Simulation summary

When MnTi2SbO8 [Cmmm] is calculated with r2SCAN+U, the mean Bader charge (Mn) is 1.91 e, the mean Bader charge (Ti) is 2.41 e, the mean Bader charge (Sb) is 3.10 e and the mean Bader charge (O) is -1.23 e. When Y4MgIr [F-43m] is calculated with r²SCAN, the states at the Fermi level is 1.02 per eV per atom. When Eu2BiVO6 [Cmc21] is calculated with r²SCAN, the electrons per atom (filled shells, Eu 5d) is 0.9, the band centre from the valence band top (filled shells, Eu 5d) is -5.68 eV, the electrons per atom (filled shells, Eu 4f) is 6.8, the band centre from the valence band top (filled shells, Eu 4f) is -0.33 eV, the electrons per atom (filled shells, Bi 6s) is 1.7 and the band centre from the valence band top (filled shells, Bi 6s) is -10.85 eV. We ran r²SCAN on Fe2PtCu [I4/mmm] and found that its states at the Fermi level per eV per atom of its element (Fe 3d) is 0.68, its states at the Fermi level per eV per atom of its element (Pt 5d) is 0.32 and its states at the Fermi level per eV per atom of its element (Cu 3d) is 0.15. We ran r2SCAN shifted to the HSE06 gap on K3Ca(CO3)(PO4) [P21/m] and found that its refractive index at 589 nm (along b) is 1.52, its refractive index at 589 nm (nearly perpendicular to the bc plane) is 1.58 and its refractive index at 589 nm (at 5° from c) is 1.59. We ran r2SCAN+U shifted to the HSE06 gap on Cu3TiO4 [P21/c] and found that its refractive index at long wavelengths is 2.59, its electronic permittivity is 6.72, its refractive index at 589 nm is 3.03, its birefringence at long wavelengths is 0.280, its birefringence at 589 nm is 0.544 and its onset of direct absorption at 1 per μm is 2.28 eV. We ran r²SCAN on Zr(Se2O5)(SeO4) [Cc] and found that its mean electron mass is 2.00 m_e. We ran r²SCAN on Cu3POSe3 [Cm] and found that its distance to the next valence band is 0.62 eV. When Sc2NiGa5 [I4/mmm] is calculated with r²SCAN, the plasma frequency is 4.08 eV, the rms Fermi velocity is 5.44 ×10⁵ m/s, the resistivity times mean free path is 17.5 ×10⁻¹⁶ Ω m², the lowest plasma frequency is 3.44 eV, the highest plasma frequency is 4.36 eV and the resistivity times mean free path along best axis is 15.1 ×10⁻¹⁶ Ω m². We ran r2SCAN+U+rVV10 on K2VBr2Cl4 [I4/m] and found that its volume is 26.5 Å³/atom. We ran HSE on C24H14O4 [P-1] and found that its computed least direct gap is 3.54 eV and its computed band gap with spin-orbit coupling is 3.47 eV. When Ta3Nb5 [P4/mmm] is calculated with r²SCAN, the absorption of a small sphere in water (400 to 700 nm) is 15 μm²/μm³ and the absorption of a small sphere in water (700 to 1350 nm) is 4.4 μm²/μm³. We ran r²SCAN on Np2O2Te [I4/mmm] and found that its distance to the next valence band of its spin is 0.00 eV. We ran r²SCAN on HfCo3Al2 [P-3m1] and found that its mean Bader charge (Hf) is 1.44 e, its mean Bader charge (Co) is -1.58 e and its mean Bader charge (Al) is 1.66 e. We ran HSE on HgNp(PO4)2 [C2/m] and found that its computed band gap is 3.99 eV. We ran r²SCAN on BaAg6As2 [P4/mmm] and found that its interband ε2 (3 eV) is 11 and its interband ε2 (5 eV) is 5.1.